Q: What does LAK give for Br5 Cs4 Ga1 [I4] (remark: doubtful)?
A: The hole effective mass m_h* harmonically averaged over directions is 2.832 mₑ.

Task: estimate the TASK result for In1 S2 Y1 [R3m].
Answer: hole effective mass m_h* harmonically averaged over directions 0.369 mₑ

Q: What does DFT (PBEsol) give for Cs2 H4 Pt1 [I4/mmm]?
A: The hole effective mass m_h* harmonically averaged over directions is 5.354 mₑ, the Hill shear modulus is 5.17 GPa, the Young's modulus (Voigt–Reuss–Hill average) is 13.80 GPa, the elastic stiffness c11 is 16.29 GPa and the elastic stiffness c12 is 11.09 GPa.

Task: estimate the PBEsol+D3(BJ) result for NaLi4NBr2 [R-3m].
Answer: hole effective mass m_h* harmonically averaged over directions 1.053 mₑ

Task: estimate the SCAN+rVV10 result for Cd1 K1 Na1 S4 Sn1 [I-4].
Answer: hole effective mass m_h* harmonically averaged over directions 0.922 mₑ

Task: estimate the DFT (r2SCAN) result for Be1 Cd2 Mg1 Se3 Te1 [Cm].
Answer: hole effective mass m_h* harmonically averaged over directions 0.390 mₑ, largest normal-mode wavenumber at the simulation cell's Brillouin-zone center 421.0 cm^-1 and mixing enthalpy with respect to P-42m BeMgCd2Te4 and P-42m BeMgCd2Se4 15.47 meV/atom

Q: What does DFT (r2SCAN) give for Hg4 Mg3 S5 Se2 [R3m]?
A: The hole effective mass m_h* harmonically averaged over directions is 0.266 mₑ.

Task: estimate the DFT (r2SCAN) result for Al1 Cd1 Na1 S1 Se3 Zn1 [P1] (remark: doubtful).
Answer: hole effective mass m_h* harmonically averaged over directions 0.474 mₑ